DFT results

[PBEsol ΔSCF on r2SCAN+rVV10 geometries] bare TiN(100), surface Ti atom (bonded to 5 N, and to C of the adsorbate; level with the adsorbate-free surface's top heavy atom) beside intact adsorbed acetylacetone (enol), coverage 0.86 per nm² (remark: its lab check passed, but had no case like this; its calibration, in a metal, may not carry over): binding energy of the Ti 2p3/2 photoemission line (zero at the Fermi level, calibrated using one measured line) = 454.87 eV
[PBEsol ΔSCF on r2SCAN+rVV10 geometries] clean C54-TiSi₂(001), surface Ti atom (bonded to 8 Si, and to Cl and Ta of the adsorbate; level with the adsorbate-free surface's top heavy atom; one of 2 alike) beside reacted TaCl5 (split into Cl4Ta (on Si and Ti) and Cl (on Ti)), adsorption density 0.64 nm⁻² (remark: its lab check passed, but had no case like this; the thin slab distorts; the surface is metastable, as it has a lower form; its calibration, in a metal, may not carry over; other products may be lower): binding energy of the Ti 2p3/2 photoemission line (zero at the Fermi level, calibrated using one measured line) = 453.96 eV